Calculated properties

Within DFT-r2SCAN, a (100)-oriented surface of tetragonal Mn5ZnGa2 (space group I4/mmm) (slab thickness = 7.5 Å) is found to have a magnetic moment of 2.35 μB/atom.

A (11-20)-oriented surface of rhombohedral Y4SeS2 (space group R-3m) (slab thickness = 9.6 Å) was studied in DFT-r2SCAN, where its surface formation energy equals 1.11 J/m^2.

Within DFT-PBEsol, LaPtSi2 (space group Cmcm) is found to have an atomic volume of 19.2 Å^3/atom.

Within DFT-r2SCAN, an antimony-on-phosphorus substitution (Sb(P)) (3-fold site) in monoclinic In3B2P2As3 (space group Cm) (1 out of 6) is found to have an a-axis lattice constant of 20.79 Å, a b of 3.860 Å, a c-axis lattice parameter of 5.460 Å, an average of the 3 shortest interatomic distances from the doping site of 2.402 Å and a ΔV_atom/V_atom of 2.709 %.

tetragonal Ta4VMo (space group P4/mmm) was studied in DFT-PBEsol, where its formation enthalpy equals -0.06 eV/atom.

rhombohedral Ba2SrV2O8 (space group R-3m) was studied in HSE06+BSE, where its E_b (lowest direct exciton) equals 1.988 eV, its spectral position of the lowest-energy bright exciton equals 4.106 eV and its refractive index at λ = 589 nm from the Bethe–Salpeter equation equals 1.986.

Within MACE-MPA-0+D3(BJ) (machine-learned potential), ZrTi3Ni4Ge4 (space group P-43m) is found to have a formation enthalpy of -0.68 eV/atom.

Within DFT-r2SCAN, a (110)-oriented surface of orthorhombic CaNiGa2 (space group Cmcm) (slab thickness = 7.4 Å) (remark: doubtful) is found to have a DOS near E_F (about ±0.2 eV) of 0.383 states/eV per atom.

Within DFT-PBEsol, a neutral selenium antisite on the tellurium site (Se(Te)) in tetragonal ordered YTe0.5Se0.5 (space group P4mm) (32-atom supercell) is found to have a DOS near E_F (about ±0.4 eV) of 0.517 states/eV per atom.

Within DFT-PBEsol, tetragonal Mg2PdBi (space group P4/mmm) is found to have an atomic volume of 20.7 Å^3/atom.

Within DFT-HSE06, CaV2O5 (space group P21/m) (remark: doubtful) is found to have a computed largest gap near E_F of 3.330 eV.

Within HISS, a (100)-oriented surface of tetragonal Cd4SSe2Te (space group I-42m) (slab thickness = 9.2 Å) (remark: doubtful: the cell's symmetry or starting geometry may have kept it from a lower structure) is found to have a computed smallest valence-to-conduction band gap at the same k-point of 1.313 eV.